According to PBEsol (partly with r2SCAN force constants) + T-matrix, P on N's site in β-Si3N4 (P63/m) (6h N site, charge +1, 1 unpaired electron) (remark: not checked against measurements; the defect's scattering is probably a little low; a weak resonance can come from the cell's size; leaves out scattering by the defect's spin or reorientation; this method makes the pure crystal's conductivity far too high; rough, as an atom is too loosely held to be harmonic) has a resonance frequency for phonon scattering of 2.3 THz. According to PBEsol (partly with r2SCAN force constants) + T-matrix, a Sr substitutional on Al in α-alumina (R-3c) (charge state -1, Sr relaxed off-center) (remark: not checked against measurements; the defect's scattering is probably a little low; a weak resonance can come from the cell's size) has a resonance frequency for phonon scattering of 3.6 THz. At the HSE06 (partly with r2SCAN force constants) + T-matrix level, a Sn substitutional on Al in zinc-blende aluminum phosphide (net charge +1 e) (remark: not checked against measurements; the defect's scattering is probably a little low; a weak resonance can come from the cell's size) shows a resonance frequency for phonon scattering of 2.6 THz. At the r2SCAN + T-matrix level, Fe in an interstitial position in cubic gallium arsenide (neutral defect with 2 unpaired electrons) (remark: not checked against measurements; leaves out scattering by the defect's spin or reorientation) shows a resonance frequency for phonon scattering of 3.6 THz. According to r2SCAN + T-matrix, interstitial Cl in C (Fd-3m) (charge -1) (remark: not checked against measurements) has a resonance frequency for phonon scattering of 7.7 THz. At the r2SCAN + T-matrix level, Br on Si's site in diamond cubic Si (Fd-3m) (charge +1) (remark: not checked against measurements; rough, as its electronic state depends on the k-points) shows a resonance frequency for phonon scattering of 2.0 THz. According to HSE06 (partly with r2SCAN force constants) + T-matrix, H on N's site in wurtzite AlN (P63mc) (charge +2) (remark: not checked against measurements; the defect's scattering is probably a little low; a weak resonance can come from the cell's size) has a resonance frequency for phonon scattering of 4.2 THz. According to HSE06 (partly with r2SCAN force constants) + T-matrix, a B substitutional on Ga in zinc-blende gallium antimonide (F-43m) (electrically neutral) (remark: not checked against measurements) has a resonance frequency for phonon scattering of 2.9 THz. At the HSE06 (partly with r2SCAN force constants) + T-matrix level, Ga on B's site in cubic BAs (F-43m) (neutral) (remark: not checked against measurements) shows a resonance frequency for phonon scattering of 3.6 THz. At the r2SCAN + T-matrix level, a Zr substitutional on Mg in magnesium oxide (MgO) (Fm-3m) (net charge +2 e) (remark: not checked against measurements; the defect's scattering is probably a little low; a weak resonance can come from the cell's size) shows a resonance frequency for phonon scattering of 5.1 THz. According to HSE06 (partly with r2SCAN force constants) + T-matrix, Hg on Ga's site in wurtzite GaN (P63mc) (charge -1) (remark: not checked against measurements; the defect's scattering is probably a little low; a weak resonance can come from the cell's size; from a small supercell, whose images affect the defect strongly) has a resonance frequency for phonon scattering of 2.1 THz. At the HSE06 (partly with r2SCAN force constants) + T-matrix level, C on In's site in zinc-blende InP (F-43m) (charge +1) (remark: not checked against measurements; the defect's scattering is probably a little low; a weak resonance can come from the cell's size) shows a resonance frequency for phonon scattering of 3.2 THz. At the r2SCAN + T-matrix level, an In substitutional on Ga in zinc-blende gallium phosphide (F-43m) (electrically neutral) (remark: not checked against measurements) shows a resonance frequency for phonon scattering of 2.3 THz. At the PBEsol (partly with r2SCAN force constants) + T-matrix level, a Pb substitutional on Si in β-silicon carbide (electrically neutral) (remark: not checked against measurements; from a small supercell, whose images affect the defect strongly) shows a resonance frequency for phonon scattering of 3.2 THz. At the HSE06 (partly with r2SCAN force constants) + T-matrix level, interstitial H in diamond-cubic Ge (Fd-3m) (charge +1) (remark: not checked against measurements; rough, as an atom is too loosely held to be harmonic) shows a resonance frequency for phonon scattering of 1.9 THz. According to r2SCAN + T-matrix, As in an interstitial position in cubic boron nitride (net charge -1 e) (remark: not checked against measurements; the defect's scattering is probably a little low; a weak resonance can come from the cell's size) has a resonance frequency for phonon scattering of 7.8 THz. According to HSE06 (partly with r2SCAN force constants) + T-matrix, a Cl substitutional on P in zinc-blende boron phosphide (net charge +2 e) (remark: not checked against measurements; from a small supercell, whose images affect the defect strongly) has a resonance frequency for phonon scattering of 4.2 THz. At the r2SCAN + T-matrix level, a Hf substitutional on Be in wurtzite beryllium oxide (P63mc) (net charge +2 e) (remark: not checked against measurements; the defect's scattering is probably a little low; a weak resonance can come from the cell's size; rough, as an atom is too loosely held to be harmonic) shows a resonance frequency for phonon scattering of 2.9 THz. At the HSE06 (partly with r2SCAN force constants) + T-matrix level, N on O's site in ZnInGaO4 (R3m) (ordered model, (3 Ga + 1 Zn)-coordinated O site, neutral, 1 unpaired electron) (remark: not checked against measurements; leaves out scattering by the defect's spin or reorientation; the real, disordered material conducts heat much less well) shows a resonance frequency for phonon scattering of 2.6 THz. According to PBEsol (partly with r2SCAN force constants) + T-matrix, Li in an interstitial position in zinc-blende GeSi (ordered structure, +1 charge state) (remark: not checked against measurements; the real, disordered material conducts heat much less well) has a resonance frequency for phonon scattering of 4.4 THz. At the r2SCAN + T-matrix level, a B substitutional on Al in aluminum antimonide (AlSb) (F-43m) (electrically neutral) (remark: not checked against measurements) shows a resonance frequency for phonon scattering of 3.1 THz. According to r2SCAN + T-matrix, a B substitutional on Zn in zinc-blende ZnSe (F-43m) (net charge +1 e) (remark: not checked against measurements; the defect's scattering is probably a little low; a weak resonance can come from the cell's size) has a resonance frequency for phonon scattering of 3.1 THz.